First-principles data

- W [Im-3m], free-standing (110) slab, 0.67 nm thick,, 3-atomic-layer slab, ordered O adsorption on the top side at a coverage of 7 × 10¹⁴ atoms/cm²: RPBE on rescaled r2SCAN geometries (remark: this method missed its lab check on elements' work functions) work function Φ averaged over both faces 4.89 eV
- the reaction CH3CH2OH* → CH2CH2OH* + H* on Ni(111): harmonic transition-state theory on optB88-vdW//rev-vdW-DF2 (remark: the same calculation in rev-vdW-DF2 missed its lab check on barriers) base-10 logarithm of the forward reaction rate constant in s⁻¹ at 200 °C 4.1, base-10 logarithm of the forward reaction rate constant in s⁻¹ at 300 °C 5.4, base-10 logarithm of the forward reaction rate constant in s⁻¹ at 400 °C 6.4, log10 of the backward rate constant in site⁻¹ s⁻¹ at 300 °C and unit coverages 7.3, log10 of the reaction probability per incident gas molecule at 300 °C -4.8
- non-crystalline In-Ga oxide of metal composition In:Ga = 1:2, O atom (bonded to 2 In and 1 Ga; 3.99 Å from the defect) at an O vacancy (charge 0; the missing O was bonded to 2 In and 2 Ga; nearest metals Ga at 1.5 Å, In at 1.9 Å, In at 2.3 Å, Ga at 2.5 Å and Ga at 3.4 Å): r2SCAN (remark: not checked against measurements; a learned potential made the glass; with the core hole its sign may differ) initial-state O 1s core-level binding energy shift relative to the O average in the defect-free film -0.31 eV, O 1s BE shift (initial state only, same atom, defective minus pristine) -0.13 eV
- (2×1) Si(100) with F on every dimer atom, one each, etch step (*Ge)(*Si)SiF2 + F(g) → (*Si)SiF3 + *Ge• (F• breaking the Si-Ge back bond, from the Si side; once the site has reacted with 1 F2; Ge in place of one of the site's Si neighbours), lateral cell area of 1.18 nm²: rev-vdW-DF2//r2SCAN+rVV10 (remark: not checked against measurements; the path was followed in a higher electronic state) reaction energy with the separated reactants as the zero of energy -4.33 eV